Calculated properties

Within r2SCAN meta-GGA, BaCa6O17P4(11-20) surface in R-3m, rhombohedral (outermost layer 2 Ca, subsurface 4 O) is found to have an outer atoms move out from slab middle (Ca) of -0.34 Å.
AgF4K(112) surface in I4/mcm, tetragonal (outermost layer F, subsurface 2 F) was studied in r2SCAN meta-GGA, where its outer atoms move out from slab middle (F) equals -0.12 Å.
The (110) surface of LiGaSi2O6 in C2/c (ending in O over GaO) was studied in r2SCAN meta-GGA, where its outer atoms move out from slab middle (O) equals 0.10 Å.
Within r2SCAN meta-GGA, Cr3InMn2Se8(0001) surface in R-3m, rhombohedral (outermost layer a half layer of In, subsurface Mn) is found to have an outer atoms move out from slab middle (In) of 0.07 Å.
BaCu2Pd3(10-10) surface in P6/mmm, hexagonal (outermost layer a half layer of BaPd, subsurface Cu) was studied in r2SCAN meta-GGA, where its outer atoms move out from slab middle (Ba) equals -0.32 Å and its outer atoms move out from slab middle (Pd) equals -0.18 Å.
Al4Ti2Y(100) surface in I4/mmm, tetragonal (outermost layer 2 Al, subsurface YTi2) was studied in r2SCAN meta-GGA, where its outer atoms move out from slab middle (Al) equals -0.04 Å.
Within r2SCAN meta-GGA, C14 Co2Mg(0001) surface in P63/mmc, hexagonal (outermost layer a half layer of Co, subsurface Mg) is found to have an outer atoms move out from slab middle (Co) of -0.17 Å.
Within r2SCAN meta-GGA, BO9Tb3W(10-10) surface in P63, hexagonal (outermost layer O, subsurface O and O) is found to have an outer atoms move out from slab middle (O) of 0.03 Å.
AuMg4Pt3(101) surface in P4/mmm, tetragonal (outermost layer a half layer of Pt, subsurface Mg and Pt) was studied in r2SCAN meta-GGA, where its outer atoms move out from slab middle (Pt) equals -0.15 Å.
Cd3Dy(001) surface in Cmcm, orthorhombic (outermost layer Cd3Dy, subsurface Cd3Dy) was studied in r2SCAN meta-GGA, where its outer atoms move out from slab middle (Dy) equals -0.06 Å and its outer atoms move out from slab middle (Cd) equals 0.12 Å.
CoGdSi3(100) surface in I4mm, tetragonal (outermost layer CoGdSi3, subsurface CoGdSi3) was studied in r2SCAN meta-GGA, where its outer atoms move out from slab middle (Gd) equals -0.13 Å and its outer atoms move out from slab middle (Co) equals -0.10 Å.
CN2Zn(110) surface in I-42d, tetragonal (outermost layer N, subsurface C) was studied in r2SCAN meta-GGA, where its outer atoms move out from slab middle (N) equals -0.08 Å.
ordered Ta0.375Nb0.625(110) surface in P4/mmm, tetragonal (outermost layer Ta3Nb5, subsurface Ta3Nb5) was studied in r2SCAN meta-GGA, where its outer atoms move out from slab middle (Ta) equals -0.18 Å and its outer atoms move out from slab middle (Nb) equals -0.07 Å.
CeGa6Pd(102) surface in P4/mmm, tetragonal (outermost layer Ga, subsurface Ga and Ga) was studied in r2SCAN meta-GGA, where its outer atoms move out from slab middle (Ga) equals -0.46 Å.
Within r2SCAN meta-GGA, the (131) surface of Fe3Ni2Pd in Cmmm (ending in Fe3Ni2Pd over Fe3Ni2Pd) is found to have an outer atoms move out from slab middle (Fe) of -0.01 Å, an outer atoms move out from slab middle (Ni) of -0.10 Å and an outer atoms move out from slab middle (Pd) of 0.05 Å.
NiO4Zn2(101) surface in Imma, orthorhombic (outermost layer a half layer of Zn, subsurface Zn and 4 O) was studied in r2SCAN meta-GGA, where its outer atoms move out from slab middle (Zn) equals -0.14 Å.
B4NiTm(211) surface in Pbam, orthorhombic (outermost layer B4NiTm, subsurface B4NiTm) was studied in r2SCAN meta-GGA, where its outer atoms move out from slab middle (Tm) equals 0.01 Å and its outer atoms move out from slab middle (Ni) equals -0.20 Å.
GaLaPd(001) surface in Pnma, orthorhombic (outermost layer Ga, subsurface Pd) was studied in r2SCAN meta-GGA, where its outer atoms move out from slab middle (Ga) equals -0.13 Å.
IrK2Na2O4(10-2) surface in P21/c, monoclinic (outermost layer K, subsurface Na) was studied in r2SCAN meta-GGA, where its outer atoms move out from slab middle (K) equals -0.27 Å.
Within r2SCAN meta-GGA, ordered NbW0.25Mo0.75(110) surface in P4/mmm, tetragonal (outermost layer Nb4WMo3, subsurface Nb4WMo3) is found to have an outer atoms move out from slab middle (Nb) of -0.04 Å, an outer atoms move out from slab middle (W) of -0.10 Å and an outer atoms move out from slab middle (Mo) of -0.06 Å.
The (102) surface of CsV2OS2 in P4/mmm (ending in half a plane of V over S) was studied in r2SCAN meta-GGA, where its outer atoms move out from slab middle (V) equals -0.60 Å.
Within r2SCAN meta-GGA, B9Rb4S9(010) surface in P-1, triclinic (outermost layer Rb3S, subsurface S) is found to have an outer atoms move out from slab middle (S) of -0.14 Å.
S11Ta2Tl4(001) surface in P-1, triclinic (outermost layer Tl, subsurface S) was studied in r2SCAN+rVV10, where its outer atoms move out from slab middle (Tl) equals -0.18 Å.
Within r2SCAN meta-GGA, the (100) surface of MgZn2S3 in Cmc21 (ending in ZnS over MgS) is found to have an outer atoms move out from slab middle (Zn) of -0.43 Å and an outer atoms move out from slab middle (S) of 0.08 Å.
Within r2SCAN meta-GGA, PdTa(001) surface in P4/nmm, tetragonal (outermost layer Pd, subsurface Ta) is found to have an outer atoms move out from slab middle (Pd) of 0.00 Å.
Within r2SCAN+rVV10, rock-salt HoPo(100) surface (outermost layer HoPo, subsurface HoPo) is found to have an outer atoms move out from slab middle (Ho) of -0.17 Å and an outer atoms move out from slab middle (Po) of 0.70 Å.
Ag2BaS2(10-12) surface in P-3m1, trigonal (outermost layer S, subsurface Ag) was studied in r2SCAN meta-GGA, where its outer atoms move out from slab middle (S) equals -0.04 Å.
Ca5Pt3(100) surface in I4/mcm, tetragonal (outermost layer Ca, subsurface Pt) was studied in r2SCAN meta-GGA, where its outer atoms move out from slab middle (Ca) equals -0.03 Å.
Al2Co2Si(10-10) surface in P-3m1, trigonal (outermost layer a half layer of Si, subsurface CoAl) was studied in r2SCAN meta-GGA, where its outer atoms move out from slab middle (Si) equals -0.20 Å.
Within r2SCAN+rVV10, BaBiFMg(101) surface in P4/nmm, tetragonal (outermost layer Bi, subsurface MgF) is found to have an outer atoms move out from slab middle (Bi) of 0.09 Å.
Nb2Se4Si(001) surface in P21/c, monoclinic (outermost layer 2 Se, subsurface Nb2Si) was studied in r2SCAN+rVV10, where its outer atoms move out from slab middle (Se) equals 0.00 Å.
Within r2SCAN meta-GGA, the (001) face of baryte (BaO4S) (outermost layer O, subsurface O and Ba) is found to have an outer atoms move out from slab middle (O) of -0.04 Å.